Calculated properties

grain boundary diffusion of Hf along the Σ5 (210)[001] symmetric tilt grain boundary in fcc Rh was studied in PBEsol (remark: the same calculation in r2SCAN missed its lab check; may depend on the cell's width), where its Em of the substitutional Hf–Rh vacancy pair along [001] equals 2.15 eV and its migration activation energy Em of interstitial(cy) Hf parallel to [1-20] equals 2.26 eV.